DFT results

When KTlGeSeS₂ [P-1] is calculated with r2SCAN+rVV10, the Vzz at the K nucleus is 1.49 ×10²¹ V/m², the potassium electric field gradient (EFG) asymmetry parameter is 0.10, the K quadrupolar coupling magnitude is 2.18 MHz, the highest NQR transition frequency for K is 1.09 MHz, the Vzz at the Tl nucleus is -11.2 ×10²¹ V/m² and the thallium electric field gradient (EFG) asymmetry parameter is 0.32.

When C₆H₁₈Mn₂O₁₆ [P-1] is calculated with r2SCAN+U+rVV10, the Vzz at the Mn nucleus is 1.45 ×10²¹ V/m², the manganese electric field gradient (EFG) asymmetry parameter is 0.64, the Mn quadrupolar coupling magnitude is 11.6 MHz and the highest NQR transition frequency for Mn is 3.25 MHz.